Calculated properties

crystal & symmetry & system & functional & remark & result & experiment \\
\hline
PtHf$_{3}$S$_{3}$Se$_{5}$ & #156 & -1% equibiaxial strain in (0001) & r2SCAN+rVV10 & - & energy relative to the unstrained cell 2.509 meV/atom; mean in-plane stress, positive in tension -1.756 GPa & - \\
beta-ZrSi & - & - & PET-OMat-S (machine-learned potential) & - & lowest optical phonon at the zone centre (negative if imaginary) 152.9 cm⁻¹ & - \\
RhW$_{4}$ & #166 & - & MACE-MPA-0 (machine-learned potential) & - & formation energy 0.13 eV per atom & - \\
Zn2SnSiO6 & R3 & +3.6% biaxial strain in the (11-20) plane & DFT-PBEsol & - & computed band gap 1.53 eV & - \\
KLuTe2 & R-3m & - & DFT-HSE06 & - & mean electron effective mass 0.41 electron masses & - \\
LaMg$_{2}$As$_{2}$ & #164 & - & DFT-r2SCAN & - & density of states within about 0.2 eV of the Fermi level 0.359 states/eV per atom; shear modulus (Hill average) 41.77 GPa; Young's modulus (Hill average) 103.7 GPa; elastic constant C11 116.4 GPa; elastic constant C12 41.19 GPa; elastic constant C13 43.13 GPa & - \\
Cd2Pb2AsP2Sb & C2 & - & DFT-PBEsol & without LO-TO splitting & highest zone-center phonon frequency 280 cm⁻¹ & - \\
Lu$_{3}$TeS$_{2}$ & #164 & - & DFT-PBEsol & without LO-TO splitting & highest zone-center phonon frequency 304 cm⁻¹ & - \\
MgAl2TiO6 & R3 & -1.2% uniaxial strain along [0001] & rigid-ion Morse (force field) & - & energy relative to the unstrained cell 1.407 meV/atom; uniaxial stress, positive in tension -3.999 GPa & - \\
PdAu5 & Cmmm & - & EAM (force field) & - & volume 16.6 Å³ per atom & - \\
Bi$_{2}$CuBa$_{2}$Li & #187 & - & MVS & - & hole mass (harmonic mean over directions) 0.123 m_e & - \\
ZrSe$_{2}$Cl$_{2}$ & #12 & - & rev-vdW-DF2 & - & hole mass (harmonic mean over directions) 1.031 m_e & - \\
AlRuY & #187 & - & PET-OMAD-S (machine-learned potential) & - & shear modulus (Hill average) 36.92 GPa; Young's modulus (Hill average) 99.13 GPa; elastic constant C11 181.2 GPa; elastic constant C12 121.2 GPa; elastic constant C13 72.40 GPa; elastic constant C33 110.8 GPa & - \\
CuRu$_{2}$Nb$_{3}$ & #123 & - & DFT-r2SCAN & - & formation energy -0.10 eV per atom & - \\
Nb$_{2}$Li$_{2}$Se$_{3}$S & #156 & +3% uniaxial deformation along [11$\bar{2}$0] & DFT-HSE06 & without LO-TO splitting & highest zone-center phonon frequency 419 cm⁻¹ & - \\
CuCaBa & #107 & - & DFT-r2SCAN & - & volume 33.9 Å³ per atom & - \\
Sn$_{3}$GeSe$_{8}$ & #5 & - & DFT-r2SCAN & - & static dielectric constant 9.7 & - \\
HgCd$_{2}$S$_{2}$Te & #156 & - & PET-OMAD-S (machine-learned potential) & - & volume 27.8 Å³ per atom & - \\
NiV$_{5}$ & #10 & - & DFT (LDA) & - & volume 12.1 Å³ per atom & - \\
Sn$_{5}$S$_{3}$Se$_{2}$ & #12 & - & DFT-PBEsol & - & bulk modulus 59 GPa & - \\
Sn$_{5}$C$_{3}$ & #121 & - & PBEsol+D3(BJ) & doubtful: it includes the strain energy of another functional's geometry & formation energy 0.81 eV per atom & - \\
rhombohedral perovskite NbKO$_{3}$ & - & +2% (11$\bar{2}$0) biaxial strain, out-of-plane dimension fixed & DFT-PBEsol & - & lowest optical phonon at the zone centre (negative if imaginary) 156.3 cm⁻¹; mean electronic relative permittivity 5.163; long-wavelength refractive index (mean over directions) 2.272 & unstrained NbKO3 (Amm2): electronic permittivity = 4.5 (single crystal, at 1060 nm, square of refractive index at 1.06 um), refractive index = 2.2 (single crystal, at 633 nm) \\
La$_{2}$S$_{2}$Se & #71 & - & DFT-PBEsol & - & static dielectric constant 13.7 & - \\
TaAlBa$_{2}$O$_{6}$ & #225 & - & SevenNet-0 (machine-learned potential) & - & shear modulus (Hill average) 80.94 GPa; Young's modulus (Hill average) 206.9 GPa; elastic constant C11 217.4 GPa; elastic constant C12 124.3 GPa; elastic constant C44 117.2 GPa; Poisson's ratio (Hill average) 0.278 & - \\